{"compound": "Co6SiGe", "space_group": "Fm-3m, #225", "method": "DFT-r2SCAN", "remark": "doubtful: the cells may be in different spin or electronic states, so their differences needn't come from the stated change", "energy of mixing ΔE_mix (reference states: Co3Ge and Co3Si, both in space group Pm-3m) [meV atom⁻¹]": -11.06}